intermetallic LaGa₆Zn (space group P4/mmm, tetragonal) | hybrid DFT (HSE06) | volume: 19.7 Å³ per atom
Cd₄MgZnSe₅Te (space group Cm, monoclinic) | PET-OMat-S (machine-learned potential) | volume: 29.4 Å³ per atom
Rb2OsO2F4 (space group C2/m) | DFT (r2SCAN) | volume: 16.4 Å³ per atom
intermetallic Sc₂Mg (space group Cmcm, orthorhombic) | DFT-PBEsol | volume: 23.0 Å³ per atom